Simulation summary

## cubic cobalt disilicide (CoSi₂) (Fm3̄m, cubic), cobalt self-interstitial, in an interstitial hole (non-split), lowest formation energy among the sites found
r2SCAN + dilute-defect thermodynamics with r2SCAN vibrations results
remark: not checked against measurements; the vibrations may not be converged with the k-points
log₁₀ of the thermal-equilibrium defect concentration per lattice site at 400 °C at exact stoichiometry: -6.4
log₁₀ of the thermal-equilibrium defect concentration per lattice site at 400 °C for an 0.2 at.% Co excess: -2.5
log₁₀ of the thermal-equilibrium defect concentration per lattice site at 400 °C for an 0.2 at.% Si excess: -9.2

## orthorhombic rhodium silicide Rh₂Si (Pnma, orthorhombic), rhodium self-interstitial, in an interstitial hole (non-split), lowest formation energy among the sites found
r2SCAN + dilute-defect thermodynamics with r2SCAN vibrations results
remark: not checked against measurements
log₁₀ of the thermal-equilibrium defect concentration per lattice site at 400 °C at exact stoichiometry: -27.7
log₁₀ of the thermal-equilibrium defect concentration per lattice site at 400 °C for an 0.2 at.% Rh excess: -25.0
log₁₀ of the thermal-equilibrium defect concentration per lattice site at 400 °C for an 0.2 at.% Si excess: -32.8

## orthorhombic palladium monosilicide (PdSi) (Pnma, orthorhombic), Si_Pd–Pd_i defect pair, lowest-energy structure identified
RPBE + dilute-defect thermodynamics with r2SCAN vibrations results
remark: not checked against measurements
log₁₀ of the thermal-equilibrium defect concentration per lattice site at 400 °C at exact stoichiometry: -13.9
log₁₀ of the thermal-equilibrium defect concentration per lattice site at 400 °C for an 0.2 at.% Pd excess: -17.4
log₁₀ of the thermal-equilibrium defect concentration per lattice site at 400 °C for an 0.2 at.% Si excess: -11.2

## orthorhombic lutetium monosilicide (LuSi) (Cmcm, orthorhombic), Lu_Si–Si_i defect pair, lowest-energy structure identified
RPBE + dilute-defect thermodynamics with r2SCAN vibrations results
remark: not checked against measurements
log₁₀ of the thermal-equilibrium defect concentration per lattice site at 400 °C at exact stoichiometry: -43.8
log₁₀ of the thermal-equilibrium defect concentration per lattice site at 400 °C for an 0.2 at.% Lu excess: -33.0
log₁₀ of the thermal-equilibrium defect concentration per lattice site at 400 °C for an 0.2 at.% Si excess: -50.7

## tetragonal zirconium trialuminide (Al₃Zr) (I4/mmm, tetragonal), zirconium-on-aluminum antisite defect, Wyckoff site of multiplicity 4, site symmetry mmm., D0_23 structure
RPBE + dilute-defect thermodynamics with r2SCAN vibrations results
remark: not checked against measurements
log₁₀ of the thermal-equilibrium defect concentration per lattice site at 400 °C at exact stoichiometry: -18.3
log₁₀ of the thermal-equilibrium defect concentration per lattice site at 400 °C for an 0.2 at.% Al excess: -27.9
log₁₀ of the thermal-equilibrium defect concentration per lattice site at 400 °C for an 0.2 at.% Zr excess: -10.5

## cubic Al-Lu compound Al₃Lu (Pm3̄m, cubic), Lu_Al–Al_i defect pair, lowest-energy structure identified
r2SCAN + dilute-defect thermodynamics with r2SCAN vibrations results
remark: not checked against measurements
log₁₀ of the thermal-equilibrium defect concentration per lattice site at 400 °C at exact stoichiometry: -23.3
log₁₀ of the thermal-equilibrium defect concentration per lattice site at 400 °C for an 0.2 at.% Al excess: -30.5
log₁₀ of the thermal-equilibrium defect concentration per lattice site at 400 °C for an 0.2 at.% Lu excess: -14.3

## orthorhombic titanium disilicide (TiSi₂) (Fddd, orthorhombic), silicon self-interstitial, in an interstitial hole, non-split, lowest formation energy among the sites found, lattice parameters in the order c > b > a
PBEsol + dilute-defect thermodynamics with r2SCAN vibrations results
remark: not checked against measurements
log₁₀ of the thermal-equilibrium defect concentration per lattice site at 400 °C at exact stoichiometry: -17.8
log₁₀ of the thermal-equilibrium defect concentration per lattice site at 400 °C for an 0.2 at.% Si excess: -12.6
log₁₀ of the thermal-equilibrium defect concentration per lattice site at 400 °C for an 0.2 at.% Ti excess: -22.7

## tetragonal dihafnium silicide (Hf₂Si) (I4/mcm, tetragonal), Hf_Si–Si_i defect pair, lowest-energy structure identified
RPBE + dilute-defect thermodynamics with r2SCAN vibrations results
remark: not checked against measurements
log₁₀ of the thermal-equilibrium defect concentration per lattice site at 400 °C at exact stoichiometry: -49.7
log₁₀ of the thermal-equilibrium defect concentration per lattice site at 400 °C for an 0.2 at.% Hf excess: -42.4
log₁₀ of the thermal-equilibrium defect concentration per lattice site at 400 °C for an 0.2 at.% Si excess: -54.6

## cubic Pt-Al compound PtAl (P2₁3, cubic), Al_Pt–Pt_i defect pair, lowest-energy structure identified
r2SCAN + dilute-defect thermodynamics with r2SCAN vibrations results
remark: not checked against measurements
log₁₀ of the thermal-equilibrium defect concentration per lattice site at 400 °C at exact stoichiometry: -31.3
log₁₀ of the thermal-equilibrium defect concentration per lattice site at 400 °C for an 0.2 at.% Al excess: -24.6
log₁₀ of the thermal-equilibrium defect concentration per lattice site at 400 °C for an 0.2 at.% Pt excess: -35.6

## monoclinic Al-Mo compound Al₈Mo₃ (C2/m, monoclinic), molybdenum vacancy, mirror-plane site (m), 4 equivalent positions per conventional cell with β = 101°
RPBE + dilute-defect thermodynamics with r2SCAN vibrations results
remark: the same calculation in r2SCAN missed its lab check on diffusion in compounds
log₁₀ of the thermal-equilibrium defect concentration per lattice site at 400 °C at exact stoichiometry: -13.7
log₁₀ of the thermal-equilibrium defect concentration per lattice site at 400 °C for an 0.2 at.% Al excess: -6.6
log₁₀ of the thermal-equilibrium defect concentration per lattice site at 400 °C for an 0.2 at.% Mo excess: -20.0

## tetragonal dizirconium silicide (Zr₂Si) (I4/mcm, tetragonal), silicon-on-zirconium antisite defect
r2SCAN + dilute-defect thermodynamics with r2SCAN vibrations results
remark: not checked against measurements; uses lower magnetic states in which it wasn't relaxed
log₁₀ of the thermal-equilibrium defect concentration per lattice site at 400 °C at exact stoichiometry: -18.2
log₁₀ of the thermal-equilibrium defect concentration per lattice site at 400 °C for an 0.2 at.% Si excess: -2.7
log₁₀ of the thermal-equilibrium defect concentration per lattice site at 400 °C for an 0.2 at.% Zr excess: -38.9

## hexagonal Al-W compound Al₅W (P6₃22, hexagonal), aluminum-on-tungsten antisite defect
RPBE + dilute-defect thermodynamics with r2SCAN vibrations results
remark: not checked against measurements
log₁₀ of the thermal-equilibrium defect concentration per lattice site at 400 °C at exact stoichiometry: -9.5
log₁₀ of the thermal-equilibrium defect concentration per lattice site at 400 °C for an 0.2 at.% Al excess: -2.7
log₁₀ of the thermal-equilibrium defect concentration per lattice site at 400 °C for an 0.2 at.% W excess: -18.0